With transition-state theory on r2SCAN+rVV10 (no better than guessing on published processes), we obtain for the initial uptake of MoCl5 after the inhibitor HCOOH (100 Pa; a layer with a one-molecule gap in each cell wherever it stays) on bare TiN(100) versus amorphous SiO2 with 4.1 OH per nm² (precursor at 10 Pa) (remark: this method missed its lab check on sticking probabilities; first steps on ideal surfaces, not a film's selectivity; one patch of a glass that a learned potential made; the limits are for a further step that takes 1 s or no time; the slab has a lower form; this approach missed its lab check on selectivity; uptake on SiO2 may be too low; uptake on TiN(100) may be too high) a lower limit of log10 of the uptake rate on TiN(100) over that on SiO2 (250 °C) of 8.5, a lower limit of log10 of the uptake rate on TiN(100) over that on SiO2 (400 °C) of 7.8, a upper limit of log10 of the uptake rate on TiN(100) over that on SiO2 (250 °C) of 11.8 and a upper limit of log10 of the uptake rate on TiN(100) over that on SiO2 (400 °C) of 10.3.